DFT results

Q: What does rev-vdW-DF2 give for Hf$_{4}$SnS$_{4}$Se$_{6}$ [P3m1, #156] (under uniaxial strain of +1% in the [1$\bar{1}$00] direction)?
A: The calculated smallest direct gap is 0.845 eV.

Task: estimate the r2SCAN meta-GGA result for VPd3 [Pm-3m] (-0.5% biaxial strain in the (001) plane) (remark: doubtful: the run may have ended in a false, metastable or unconverged electronic or spin state).
Answer: strain normal to the (001) plane 0.446 %